DFT results

Ti5Mo (Cmmm); HSE06; formation energy: -0.01 eV/atom
O (Cmcm), at 1.5 GPa; HSE06+D3; volume: 11.2 Å³/atom
V2CdO6 (#12); PBEsol (remark: without LO-TO splitting); highest zone-center phonon: 978 cm-1
Ni2Te (#63), (010) in-plane biaxial strain of +1.5%, no out-of-plane cell relaxation; rVV10; lowest optical phonon at the zone centre (negative if imaginary): 70.58 cm⁻¹
TlBa2AgI6 (#146); PBEsol+D3 (remark: doubtful: it includes the strain energy of another functional's geometry); formation energy: -1.57 eV/atom
CaZrCl6 (Fm-3m); PBEsol; shear modulus (Hill average): 12.13 GPa; Young's modulus (Hill average): 32.06 GPa; elastic constant C11: 76.42 GPa; elastic constant C12: 6.60 GPa; elastic constant C44: 4.85 GPa
RbLaO2 (R-3m); LDA; electron effective mass: 0.65 m_e
MgZr4Sc (#65); LDA; density of states within about 0.2 eV of the Fermi level: 1.277 states/eV per atom
WY2N4 (#70); r²SCAN; electron effective mass: 0.37 m_e
TlRhTiMg (#216); TPSSh; calculated band gap: 0.82 eV
Au2PtMg3 (#123); HSE06; calculated band gap: 0.00 eV
Cd4Pb2Se3STe2 (C2); SevenNet-l3i5 (machine-learned potential); formation energy: -0.48 eV/atom